Computed values

formula & space group & case & theory & remark & result \\
\hline
low quartz (SiO2) & - & vacancy-carbon pair (V_Si–C_Si), C1-symmetric defect with net charge 0 & r²SCAN & may depend on the cell's size and k-points & ⟨d(C–O)⟩ over 3 O neighbors of the defect C 1.375 Å; shortest O–O bond length at the defect 1.411 Å; total spin moment m_spin 0 μ_B \\
α-Al2O3 & R-3c & gallium-carbon pair (Ga_Al–C_Al), C1-symmetric defect with net charge +1 & HSE06 at r2SCAN's lattice & - & ⟨d(C–O)⟩ over 3 O neighbors of the defect C 1.291 Å \\
beta-Ga2O3 & C2/m & zinc-carbon pair (Zn_Ga–C_O), net charge +3, Ga and O sites with coordination numbers 4 and 3 respectively, defect symmetry C1 & r²SCAN & - & ⟨d(C–O)⟩ over 3 O neighbors of the defect C 1.290 Å; total spin moment m_spin 0 μ_B \\